First-principles data

| compound | symmetry | theory | result |
|---|---|---|---|
| ZrOF2 | Pca2_1, No. 29 | r2SCAN+rVV10 | calculated electronic band gap 4.75 eV |
| TaSnSb | Fddd, No. 70 | r2SCAN | interband contribution to ε2 at 0.5 eV 31; interband contribution to ε2 at 0.75 eV 27; interband contribution to ε2 at 1 eV 26; interband contribution to ε2 at 1.25 eV 24; interband contribution to ε2 at 1.5 eV 29; interband contribution to ε2 at 2 eV 25 |
| TlFeCr2O8 | C2/m | r2SCAN+U | splitting between the top valence band and the next same-spin band 0.00 eV |
| Mn3FeS4 | P-43m | r2SCAN | mean atoms-in-molecules (AIM) charge on Mn 1.18 e; mean atoms-in-molecules (AIM) charge on Fe 0.82 e; mean atoms-in-molecules (AIM) charge on S -1.09 e |
| Sc5CoNi4 | P4/mmm, No. 123 | r2SCAN | heat of formation -0.43 eV/atom |
| Eu3As2S8 | R-3c, No. 167 | r2SCAN+U | mean atomic spin moment of europium including its induced spin density 6.98 μ_B |
| Ba2PtAmO6 | C2/m, No. 12 | r2SCAN | me* (DOS) 5.0 m_0; effective DOS Nc (T = 300 K) 2.8e+20 cm⁻³; CB1–CB2 separation within the CBM spin channel 0.17 eV; exchange splitting between the conduction band minima of the two spin channels 0.08 eV; hole effective mass mp* 5.3 m_0; hole density-of-states effective mass 3.4 m_0 |
| La2Pd6GeB | R-3m, No. 166 | r2SCAN | shear modulus μ 38.1 GPa; Young's modulus 104 GPa; Poisson's ratio (μ) 0.36; theoretical density 9.01 g/cc; bulk modulus −V(∂P/∂V) 123 GPa; A^U 0.41 |